Simulation summary

At the PBEsol level, a neutral Te vacancy defect (v(Te)) in trigonal Hf6PtTe2 (P31m) (supercell size: 27 atoms, reference: pure elements) shows a formation energy of 3.79 eV.

At the PET-OMat-S (machine-learned potential) level, a neutral Ti vacancy defect (v(Ti)) in rhombohedral Ti6NO (R-3) (supercell size: 32 atoms, reference: pure elements) shows a formation energy of 2.79 eV.